First-principles data

Sc2MnO3S [P-6m2] by GGA-PBEsol (remark: doubtful) -> c lattice constant 10.94 angstrom